Simulation summary

Meep, on r2SCAN predicts that Zr3ON (R-3, rhombohedral) has an image contrast of the mask's dense lines of 96.4 % and a best focus (BF) difference between two pitches on the photomask of 7.0 nm.

Meep, on r2SCAN predicts that MnFeSi2 (P21, monoclinic) has an image contrast of the mask's dense lines of 97.7 % and a best focus (BF) difference between two pitches on the photomask of 6.0 nm.

Meep, on r2SCAN predicts that Au2InGa2 (P63/mmc, hexagonal) has an image contrast of the mask's dense lines of 94.0 % and a best focus (BF) difference between two pitches on the photomask of 14.5 nm.

Meep, on r2SCAN predicts that Ru3ZnSi2 (P-3m1) has an image contrast of the mask's dense lines of 99.9 % and a best focus (BF) difference between two pitches on the photomask of 13.1 nm.

Meep, on r2SCAN gives Ca3AuSn3 (C2/m, monoclinic) an image contrast of the mask's dense lines of 93.2 % and a best focus (BF) difference between two pitches on the photomask of 11.7 nm.

Meep, on r2SCAN predicts that Nb3O (R-3c, rhombohedral) has an image contrast of the mask's dense lines of 91.8 % and a best focus (BF) difference between two pitches on the photomask of 13.0 nm.

Meep, on r2SCAN gives Ru3Ir (P63/mmc, hexagonal) an image contrast of the mask's dense lines of 91.4 % and a best focus (BF) difference between two pitches on the photomask of 15.7 nm.

Meep, on r2SCAN gives WMo3 (Fm-3m) an image contrast of the mask's dense lines of 90.0 % and a best focus (BF) difference between two pitches on the photomask of 13.3 nm.